Compound; Symmetry; System; Theory; Result
Th2CN; R-3m, rhombohedral; -; r2SCAN; "minimum plasma frequency over polarization directions 4.69 eV; second-largest principal plasma energy ħω_p as a fraction of the largest 0.91; total solar absorptance of a smooth, flat surface 55 %; T_vis (daylight, 10 nm thick film) 52 %; plasmonic quality factor −ε1/ε2 at 800 nm 0.00; R at 800 nm 16 %"
Ca7Sb3N2; I4/mmm, tetragonal; wavelength: 633, thickness: 10; PBEsol; "minimum plasma frequency over polarization directions 1.39 eV; second-largest principal plasma energy ħω_p as a fraction of the largest 1; R at 633 nm 25 %; plasmonic quality factor −ε1/ε2 at 633 nm 0.00; L* colour parameter 61; CIELAB red–green component -2"